Crystal  Symmetry  System  Method  Remark  Result  measured
Zr4CB3  #10  -  HSE06 hybrid DFT  -  volume 14.1 Å³ per atom  -
AlInCuLiS4  #82  -  HSE06 hybrid DFT  -  theoretical band gap 2.83 eV  -
Ga3InP3As  #160  -1% (0001) biaxial strain  r2SCAN0  -  theoretical band gap 2.12 eV  -
CsCuC2  P42/mmc  -  HSE06 hybrid DFT  -  theoretical band gap 2.86 eV  -
NiCoS2  P-4m2  +1.5% uniaxial strain along [100]  HSE06 hybrid DFT  doubtful: the cells may be in different spin or electronic states, so their differences needn't come from the stated change  largest spin moment on one atom 2.416 μB  -
Sr2IrCd  Cm  -  HSE06 hybrid DFT  -  theoretical band gap 0.00 eV  -
ZnMg4Se5  #160  -  DFT (PBEsol)  -  volume 25.4 Å³ per atom  -
AlSb  F-43m  -1% uniaxial strain along [110]  rSCAN  -  theoretical smallest direct gap 1.943 eV  unstrained AlSb (zincblende, F-43m): smallest direct gap = 2.22 eV (298 K, electroreflectance)
CaScAs  P4/nmm  -  DFT-LDA  -  energy of formation -1.02 eV per atom  -
GaInSb2  #156  -  DFT (PBEsol)  -  volume 31.6 Å³ per atom  -
LiScRhP  F-43m  -  DFT (PBEsol)  -  lowest optical phonon at the zone centre (negative if imaginary) 197.8 cm⁻¹; mean electronic relative permittivity 17.74; long-wavelength refractive index (mean over directions) 4.212; birefringence (extraordinary less ordinary index) 0.000  -
Cu8NiCo  #10  -  DFT (PBEsol)  -  longitudinal speed of sound in a polycrystal 5.382 km/s; transverse speed of sound in a polycrystal 2.705 km/s; elastic Debye temperature 404.8 K  -